First-principles data

crystal & symmetry & system & theory & remark & result \\
\hline
perovskite KTaO3 & - & (001) film at 0% biaxial strain, space group Pm-3m, pseudocubic axes a ≤ b, single domain at 0 K and fixed strain & LDA & the same calculation in r2SCAN+rVV10 missed its lab check; the soft mode is very sensitive to the pseudopotentials & secant permittivity along the film normal between ±1 MV/cm 119; induced out-of-plane polarisation at a field of 1 MV/cm 10.49 μC cm⁻²; stored energy density U (E = 1 MV/cm, out of plane) 4.56 J/cm³ \\
a-In$_2$O$_3$ & - & In atom (bonded to 5 O; 3.82 Å from the defect) at interstitial H (charge -1; as H on metal; nearest metals In at 1.8 Å, In at 2.0 Å, In at 2.8 Å, In at 3.2 Å and In at 3.3 Å) & r²SCAN & such values missed their lab check, which had only other elements; a learned potential made the glass; usually not the lowest form at this charge & C_Q(¹¹⁵In) 341 MHz; quadrupolar asymmetry parameter η$_Q$ 0.53 \\
monoclinic ZrO2 & P21/c & Cl on O's site, in its lowest form at each charge & DD-r2SCAN & not checked against measurements & transition level ε(1+/0) measured from the VBM 5.33 eV; pressure coefficient of the (+1/0) charge transition level with respect to the valence band edge 22 meV/GPa; pressure coefficient of E$_C$ − ε(+1/0) -20 meV/GPa \\
bare Ru(0001) surface & - & reaction Ru(EtCp)(dmpd) → C14H19Ru* + H* (by C-H scission; Ru(EtCp)(dmpd) = (2,4-dimethylpentadienyl)(ethylcyclopentadienyl)ruthenium) at a full inhibitor layer of butanethiol (bound by BuSH → C4H9S* + ½ H2; 5.7 per nm²), surface cell area 1.57 nm², p = 10 Pa & transition-state theory on rev-vdW-DF2//r2SCAN+rVV10 & not checked against measurements; a surface atom is drawn up, over an unknown barrier; from a constrained structure, not a true saddle; the final products' energy is unknown; with estimated vibrations & log10 of the net turnover frequency in s⁻¹ at 150 °C, neglecting competing reactions -59.4; log10 of the net turnover frequency in s⁻¹ at 250 °C, neglecting competing reactions -48.3; log10 of the net turnover frequency in s⁻¹ at 350 °C, neglecting competing reactions -40.6 \\
amorphous In-Zn oxide (In:Zn = 1:1) & - & O atom (bonded to 3 In and 1 Zn; 3.09 Å from the defect) at an O vacancy (charge 0; the missing O was bonded to 3 In and 1 Zn; nearest metals Zn at 1.9 Å, In at 2.1 Å, In at 2.2 Å, In at 2.7 Å and Zn at 3.3 Å) & r²SCAN & not checked against measurements; a learned potential made the glass; the structure isn't a minimum in HSE06; it may ionize in a larger cell; with the core hole its sign may differ & initial-state oxygen 1s core-electron binding energy minus its mean value in the film without defects 0.16 eV; ΔE$_B$(O 1s, initial state) with respect to the same site in the defect-free cell -0.15 eV \\
(Mg, Zr)-codoped w-GaN with Mg on 16.7% and Zr on 16.7% of cation sites & - & zero stress, one Ga$_{32}$Mg$_8$Zr$_8$N$_{48}$ SQS supercell, best unconstrained minimum-energy path found for switching 48 f.u. & r²SCAN & not checked against measurements & polarisation switching barrier 85.3 meV per formula unit \\
non-crystalline In–Ga–Zn oxide with [In]:[Ga]:[Zn] = 1:3:6 & - & O atom (bonded to 1 In, 1 Ga and 1 Zn at 1.85 to 2.30 Å), quenched structure 4, no defects & r²SCAN & such values missed their lab check; a learned potential made the glass & ¹⁷O quadrupole coupling constant (C_Q) 4.18 MHz; quadrupolar asymmetry parameter η$_Q$ 0.60 \\
δ-ZnCl$_2$ cut to expose its (100) plane & - & reaction Zn* + THF(g) → Zn(THF)* at a top Zn atom (originally bonded to 4 Cl), surface area of 1.82 nm² per cell & HSE06-D3(BJ)//r2SCAN+rVV10 & not checked against measurements & reaction energy of ligand uptake -0.64 eV \\
gas-phase dissociation IrCp(CO)(OH2) → IrCp(OH2) + CO & - & - & r2SCAN-D4//ωB97X-D3(BJ) & not checked against measurements; a ground state's spin is unsure & BDE at 0 K 3.14 eV \\
wurtzite GaN & P63mc & vacancy of Ga, net spin 2 μB at charge -1 and 1 μB at charge -2 & HSE & such values missed their lab check & emission FWHM at 0 K for hole capture in charge state -2 0.34 eV \\
amorphous SiO$_2$ with a surface Si-CH$_3$ density of 4.1 nm⁻² & - & C atom (in a molecule with no bond to the surface; bonded to H and 2 N; C-N 1.32 to 1.36 Å) of intact adsorbed 1,2,4-triazole, coverage 0.69 × 10¹⁴ cm⁻² & r2SCAN+rVV10 & one small patch, and a learned potential made the glass & r(C-H) 1.08 angstrom; height z (z = 0 at the top heavy atom of the adsorbate-free surface) -2.2 angstrom \\
a-InGaZnO$_4$ & - & O atom (neighbours In at 2.12 Å (which has 4 O), Ga at 2.12 Å (6 O), In at 2.13 Å (6 O), In at 2.42 Å (6 O); 2.21 Å from the defect) at an O vacancy (charge +2; the missing O was bonded to 3 In and 1 Ga; nearest metals In at 2.1 Å, Ga at 2.3 Å, In at 2.5 Å, In at 3.0 Å and Ga at 3.3 Å) & HSE06 on r2SCAN geometries & such values missed their lab check; a learned potential made the glass; includes a lasting rearrangement of the glass & ¹⁷O quadrupole coupling constant (C_Q) -3.17 MHz; quadrupolar asymmetry parameter η$_Q$ 0.30 \\
clean Si(001)-2×1, strained by −3.0% in its plane & - & reaction Ga (adatom) + Si (top layer) → Ga (top layer) + Si (adatom) (incorporation of an adatom), 2.22 nm² cell & rev-vdW-DF2//r2SCAN+rVV10 & not checked against measurements & energy of incorporation, negative when favorable 0.36 eV \\
gas-phase reaction Ni(CO)3(CNMe) → Ni(CO)2(CNMe) + CO & - & CNMe: methyl isocyanide & a collision-limit estimate on CCSD(T)//PBE0-D3(BJ) & not checked against measurements & upper-bound log10 k(p→∞) at 200 °C, with k in s⁻¹ 4.5; upper-bound log10 k(p→∞) at 300 °C, with k in s⁻¹ 6.9; upper-bound log10 k(p→∞) at 400 °C, with k in s⁻¹ 8.6 \\
ZrO$_2$:(Ga,Nb) in the polar Pca2₁ phase, on 3.12% and 3.12% of cation sites respectively & - & stress-free, one Zr$_{30}$GaNbO$_{64}$ SQS, homogeneous ferroelectric reversal along the tetragonal-mediated path & LDA & the same calculation in r2SCAN+rVV10 missed its lab check; real films switch at far lower fields & ideal coercive field from the steepest point of the switching energy profile, forward 7.9 MV/cm; intrinsic coercive field from the maximum slope of the switching path, backward 8.5 MV/cm \\
a-Si$_3$N$_4$ slab terminated by NH$_2$ (4.3 nm⁻²) and NH (4.3 nm⁻²) & - & reaction N-H* + HfCp(NMe2)3 → N-Hf(C5H5)(NMe2)2* + HNMe2 (HfCp(NMe2)3 = (cyclopentadienyl)tris(dimethylamido)hafnium) at a full inhibitor layer of methanesulfonic acid (bound by MeSO3H + NH2* → CH3SO3* + NH3; 3.4 per nm²), A = 1.16 nm² per cell & rev-vdW-DF2//r2SCAN+rVV10 & not checked against measurements; a spectator ligand has slipped on or left its metal; its edge-sharing tetrahedra may be unusually reactive; one patch of a glass that a learned potential made; the slab has a lower form & energy change of reaction from isolated reactants to adsorbed products 1.96 eV; net reaction energy with reactants and products at infinite separation 1.98 eV \\
bare Si(100), with buckled dimers (p(2×2)) & - & surface Si atom (bonded to 3 Si, and to O of the adsorbate; 0.5 Å below the adsorbate-free surface's top heavy atom) beside intact adsorbed H2O2, coverage 0.85 per nm² & r2SCAN ΔSCF on r2SCAN+rVV10 geometries & at best metastable, as a reacted form is lower & silicon 2p3/2 ionisation energy referred to the adsorbate-free surface's vacuum level after calibration against a single measured line 105.18 eV; Si 2p3/2 BE shift from the substrate signal 0.94 eV; initial-state contribution to the Si 2p3/2 core-level shift relative to the substrate peak 0.82 eV; final-state (screening) contribution to the Si 2p3/2 binding energy shift from the substrate line 0.12 eV \\
fluorinated monoclinic HfO$_2$($\bar{1}$11) surface (18.3 F/nm²) & - & surface O atom (bonded to 2 Hf; 3.6 Å below the adsorbate-free surface's top heavy atom) beside intact adsorbed SiMe2(NMe2)2, coverage 0.76 × 10¹⁴ cm⁻² & r2SCAN on r2SCAN+rVV10 geometries & the surface is metastable, as it has a lower form; a bond of the surface opens & ground-state QTAIM charge of O -1.18 e; Bader atomic charge q(O) in the core-hole final state, hole charge counted -0.72 e \\
W$_2$CoB$_2$ & No. 71 & structure optimized with r2SCAN, axes chosen so that c > b > a & r2SCAN + Boltzmann transport with a constant mean free path & not checked against measurements & transverse Lorentz-force magnetoresistance Δρ/ρ (mean over three axes, B × MFP = 100 T nm) 1.2 %; transverse Lorentz-force magnetoresistance Δρ/ρ (mean over three axes, B × MFP = 1000 T nm) 35 %; orbital contribution to the longitudinal magnetoresistance at Bλ = 100 T nm, averaged over x, y and z 0.44 %; orbital contribution to the longitudinal magnetoresistance at Bλ = 1000 T nm, averaged over x, y and z 14 % \\
one Ga atom on unsupported monolayer h-BN with a four-atom pore (one N and its three neighbours missing) & - & initial adsorption site, periodic layer of 68 atoms per supercell & HSE06+rVV10 on r2SCAN+rVV10 geometries & - & energy of the highest occupied state referenced to the atom-side vacuum level -6.60 eV; energy of the lowest unoccupied state referenced to the atom-side vacuum level -4.57 eV \\
Mo(CH$_2$CHCH$_2$)$_3$(CH$_2$CHCH)(a) → Mo(CH$_2$CHCH$_2$)$_3$(a) + CH$_2$CHCH(a) on the molybdenum (110) surface & - & - & RPBE//rev-vdW-DF2 & this method puts whole depositions too far uphill & ΔE$_{rxn}$ (species adsorbed separately) -0.66 eV \\
bare W(110) surface & - & reaction HfI4 → HfI3* + I* at a full inhibitor layer of acetic acid (bound by AcOH → C2H3O2* + ½ H2; 7.4 per nm²), less one molecule per cell,, A = 1.48 nm² per cell & optB88-vdW//r2SCAN+rVV10 & not checked against measurements; the inhibitors move aside, over an unknown barrier & E$_{TS}$ relative to the separated reactants 1.00 eV; ΔE‡ (from the adsorbed state) 1.66 eV; inhibitor-induced shift in transition-state energy (inhibited minus uninhibited surface, each at its best site) 5.47 eV; energy change of reaction from isolated reactants to adsorbed products 0.92 eV \\
amorphous In-Ga-Zn oxide (In:Ga:Zn = 3:1:1) & - & In atom (bonded to 6 O at 2.11 to 2.47 Å), defect-free, quenched sample 3 & LAK on r2SCAN geometries & such values missed their lab check, which had only other elements; a learned potential made the glass & C_Q(¹¹⁵In) 320 MHz \\
adsorbed SiHF$_2$ on Rh(211) & - & - & rev-vdW-DF2 & this method missed its lab check; some starts fell apart, so it may be short-lived & ΔE$_{form}$ with HF, SiH$_4$ and H$_2$ gases as the energy reference -3.61 eV \\